DFT results

Within r2SCAN meta-GGA, Ta₃RhGe₂C (#227) is found to have an energy relative to competing phases of 13 meV/atom and a total density of states (TDOS) at EF of 0.41 per eV per atom.

Within HSE06 hybrid DFT, LiY₇Cu₁₆O₃₂ (lithium yttrium copper oxide) (#1) is found to have an energy relative to competing phases of 48 meV/atom.

Within r2SCAN meta-GGA, MnB₃ (manganese boride) (#12) is found to have an energy relative to competing phases of 101 meV/atom and a total density of states (TDOS) at EF of 0.17 per eV per atom.

Within r2SCAN+U, NaCa3Mn4HSi8O23 (P1) is found to have an energy relative to competing phases of 17 meV/atom.

B₂TeF₆ (#4) was studied in r2SCAN+rVV10, where its energy relative to competing phases equals 35 meV/atom.

Co3Rh3Al2 (P4/mmm) was studied in r2SCAN meta-GGA, where its energy relative to competing phases equals 21 meV/atom.

TiSn6O8 (I-4) was studied in r2SCAN+rVV10 (remark: with spin-orbit coupling), where its energy relative to competing phases equals 85 meV/atom.

HoErOsB6 (Pbam) was studied in r2SCAN+rVV10, where its energy relative to competing phases equals -7 meV/atom and its total density of states (TDOS) at EF equals 0.07 per eV per atom.

Within r2SCAN meta-GGA, GdY2Sc3O6(O2)3 (Cm) is found to have an energy relative to competing phases of 73 meV/atom and a crystal binding energy relative to isolated atoms of 6.37 eV per atom.

Within r2SCAN meta-GGA, Pb4La4Th5O20 (Cmcm) is found to have an energy relative to competing phases of 84 meV/atom.

the Y-Pd-Au compound Y₅Pd₂Au (#140) was studied in r2SCAN meta-GGA (remark: with spin-orbit coupling), where its energy relative to competing phases equals 41 meV/atom.

Rb2Hf6Ti9C12O6 (P-31m) was studied in r2SCAN meta-GGA, where its energy relative to competing phases equals 37 meV/atom and its total density of states (TDOS) at EF equals 0.09 per eV per atom.

Within r2SCAN meta-GGA, V₂Mo₂O₁₁ (vanadium molybdenum oxide) (#2) is found to have an energy relative to competing phases of 24 meV/atom.

Ba₈Pd₈O₂₃ (barium palladium oxide) (#2) was studied in r2SCAN+U, where its energy relative to competing phases equals 31 meV/atom.

Within r2SCAN+rVV10, GaAlS₃ (gallium aluminum sulfide) (#159) is found to have an energy relative to competing phases of 18 meV/atom and a crystal binding energy relative to isolated atoms of 4.22 eV per atom.

NbMnSb (niobium manganese antimonide) (#129) was studied in r2SCAN meta-GGA, where its energy relative to competing phases equals 18 meV/atom and its total density of states (TDOS) at EF equals 0.33 per eV per atom.

Within r2SCAN+rVV10, TlYZnS3 (Cmcm) (remark: with spin-orbit coupling) is found to have an energy relative to competing phases of 52 meV/atom.

Within r2SCAN meta-GGA, LaTiSbO6 (P2/m) is found to have an energy relative to competing phases of 21 meV/atom.

Within r2SCAN+U, TlPbY₁₅Ni₁₅O₅₆ (#12) is found to have an energy relative to competing phases of 80 meV/atom.

CoNiBeSi (cobalt nickel beryllium silicide) (#129) was studied in r2SCAN meta-GGA, where its energy relative to competing phases equals 2 meV/atom and its total density of states (TDOS) at EF equals 0.33 per eV per atom.

K₄Li₃Tl₂Ga₃F₁₈ (#164) was studied in r2SCAN meta-GGA, where its energy relative to competing phases equals 6 meV/atom.

the Nb-Bi compound Nb₅Bi₄ (#87) was studied in r2SCAN meta-GGA (remark: with spin-orbit coupling), where its energy relative to competing phases equals 42 meV/atom.

Ba₄AgMo₅O₂₀ (barium silver molybdenum oxide) (#2) was studied in r2SCAN+U, where its energy relative to competing phases equals 32 meV/atom.

CuAu6Al2 (P-62m) was studied in r2SCAN meta-GGA, where its energy relative to competing phases equals 42 meV/atom and its total density of states (TDOS) at EF equals 0.19 per eV per atom.